In2CAt2 (space group P-3m1, #164); HSE06+D3(BJ); calculated VBM–CBM gap 0.00 eV
Co4PtNi5 (space group C2/m); BEEF-vdW; net spin moment 1.04 Bohr magnetons per atom
Mg2Cd3ZnS6 (space group P2/m, #10); PET-OMAD-S (machine-learned potential); ΔE_f -0.83 eV per atom
Zn6TiO8 (space group Fm-3m, #225); r²SCAN; calculated E_g (direct) 2.071 eV
Ru4Co (space group Immm, #71); r²SCAN; V/N 13.0 Å3/atom
AlBi2Se4 (space group R-3m, #166); r²SCAN (remark: doubtful: it includes the strain energy of another functional's geometry); ΔE_f -0.42 eV per atom
ordered ZrSnS3.5Se0.5 (space group Cm, #8); r²SCAN; effective mass of electrons 0.32 m0
cubic perovskite BaRuO3 (space group Pm-3m), at 12 GPa; HSEsol; calculated VBM–CBM gap 0.00 eV
TiIrCoRu (space group F-43m, #216); MACE-MPA-0 (machine-learned potential); V/N 14.0 Å3/atom
K2RuI6 (space group Fm-3m, #225); GGA-PBEsol; V/N 36.4 Å3/atom
Ca4ZnS5 (space group R-3m, #166); GGA-PBEsol; ΔE_f -1.84 eV per atom
AuNiP (space group P4/nmm), on the lattice of RhNiP; GGA-PBEsol; mean nearest-neighbour (NN) spacing 2.280 Å; average first-shell bond length around the Au site 2.389 Å
Hf6PtSn (space group P3, #143); GGA-PBEsol; V/N 19.9 Å3/atom
BaAu2AlSn (space group P4/nmm), at 1.5 GPa; r²SCAN; V/N 24.0 Å3/atom
Ir7Zn (space group Fm-3m); GGA-PBEsol; bulk modulus B_0 351 GPa
TaMnIr6 (space group P4/mmm, #123); GGA-PBEsol; V/N 14.1 Å3/atom